DFT results

GGA-PBEsol run on LaCu2GeSi (space group I4mm) finished: B0 = 113 GPa
HSE run on orthorhombic CoPS (space group Pmn21, #31) finished: B0 = 156 GPa